Calculated properties

Compound & Symmetry & Method & LaYO$_{3}$–LuYO$_{3}$ mixing energy (P2/m endmembers as reference) [meV per atom] \\
\hline
LaLuY2O6 & Pm & SCAN & 4.025 \\